DFT results

| Crystal | Space group | Functional | Net moment [μB/atom] |
|---|---|---|---|
| CuMnSb | #119 | SCAN | 0.0 |